Calculated properties

## Ti diffusion along the Σ7 (321)[-111] symmetric tilt grain boundary in fcc Al
GGA-PBEsol results
remark: the same calculation in r2SCAN missed its lab check
migration barrier of the Ti interstitial or interstitialcy (along [-111]): 1.17 eV
migration barrier of the Ti interstitial or interstitialcy (along [1-45]): 1.17 eV

## Ti diffusion along the Σ5 (001) twist grain boundary in fcc Rh
r²SCAN results
remark: this method missed its lab check; may depend on the cell's width
migration barrier of the Ti interstitial or interstitialcy (along [310]): 0.75 eV
migration barrier of the Ti interstitial or interstitialcy (along [-130]): 0.75 eV